Computed values

With DFT-r2SCAN, we obtain for rhombohedral Na2HCl [#166] (-2.4% (0001) biaxial strain) a V/N of 17.7 Å³/atom.
With MACE-MPA-0 (machine-learned potential), we obtain for tetragonal SnCdO2 [#99] (remark: doubtful: it includes the strain energy of another functional's geometry) a formation energy from the elements of -1.13 eV/atom.